DFT results

r2SCAN on an unrelaxed geometry taken from a crystal predicts that gaseous Mo(C11H19N2)3(NMe2) (C11H19N2 has SMILES CC(C)(C)c1cc(C(C)(C)C)[n-]n1) (from the crystal with space group P-1, 2 formula units per primitive cell, an ordered model of a disordered crystal) has an energy of the S = 0 state relative to the S = 1 state of 88 kJ/mol and an energy of the S = 2 state relative to the S = 1 state of 281 kJ/mol.
r2SCAN on an unrelaxed geometry taken from a crystal gives gaseous Ti(C15H27Si)2 (C15H27Si has SMILES Cc1c(C)c([Si](C)(C)C(C)(C)C)[c-](C)c1C) (from the crystal with space group P21/c, 2 formula units per primitive cell, an ordered model of a disordered crystal) an energy of the S = 0 state relative to the S = 1 state of 65 kJ/mol.